Computed values

| Formula | Case | Method | Remark | Stable charge state at the VBM of GaN [e] | Stable charge state for the Fermi level at the GaN conduction band minimum [e] |
|---|---|---|---|---|---|
| an N vacancy near the interface of Si3N4 on the polar faces of GaN | 1.5 Å into the amorphous Si3N4 from interface 1, the Ga face, (0001), of GaN against Si3N4 | TASK | one site in one model; shallow levels aren't counted; the defect moves or rebonds away from this site | 1 | -1 |